First-principles data

AgGaS2 in Fd-3m, (311) surface
functional: DFT (r2SCAN)
remark: perhaps lowered by a distortion
surface energy σ: 0.30 J/m^2

AgMg2Ga2NOF12 (1 0 -1) surface in Cm, monoclinic
functional: DFT (r2SCAN)
remark: may be polar
surface energy σ: 0.55 J/m^2

BaCa2O3 in P3, trigonal
functional: DFT (r2SCAN)
E_form: -3.00 eV per atom

BiMoS3 in P-3, trigonal
functional: r²SCAN+rVV10
E_form: -0.67 eV per atom

GeNbO in Cmcm, orthorhombic
functional: DFT (r2SCAN)
E_form: -1.17 eV per atom

LiYCu2O4 in I4/mmm, tetragonal
functional: r²SCAN+U
shear modulus G: 68 GPa
Young's modulus E: 178 GPa

Sr2CuNiCoFeN4 in P2, monoclinic
functional: DFT (r2SCAN)
crystallographic density Dx: 5.63 g/cm^3
decomposition energy (negative if stable): 81 meV/atom
cohesion energy: 4.43 eV per atom

NiAu4S3 in Pm
functional: r²SCAN+rVV10
maximum on-site magnetic moment: 1.23 μ_B
volume magnetization μ0M: 0.00 T
absolute DOS spin polarization at EF: 0.00 %
min(E_non-FM) − EFM: -87 meV per magnetic atom

Ba3Sc4O9 in P63/m, hexagonal
functional: DFT (r2SCAN)
shear modulus G: 57 GPa
Young's modulus E: 147 GPa

LiGaBr4 (lithium tetrabromogallate) in P21/c, monoclinic
functional: r²SCAN+rVV10
shear modulus G: 9 GPa
Young's modulus E: 22 GPa

La2SnO4 in P212121, orthorhombic
functional: r²SCAN+rVV10
total magnetic moment per atom: 0.00 μB/atom

Ni2HfO4 in P-4m2, tetragonal
functional: r²SCAN+U
crystallographic density Dx: 7.61 g/cm^3
decomposition energy (negative if stable): 54 meV/atom

Co3Si5 in C2/m
functional: DFT (r2SCAN)
average volume per atom: 11.9 Å^3/atom

GeVF5 in C2/c, monoclinic
functional: a test of r²SCAN+U's magnetic order (no splitting calculated)
remark: not an altermagnet
HSE06-calculated average altermagnetic (AM) splitting of opposite-spin bands: 0.000 eV

Ti2SeS2 in Cmc21
functional: r²SCAN+rVV10
average volume per atom: 17.9 Å^3/atom

zinc blende gallium monophosphide
functional: DFT (r2SCAN)
shear modulus G: 58 GPa
Young's modulus E: 142 GPa
lab value: shear modulus 56.5 GPa, Young's modulus 140 GPa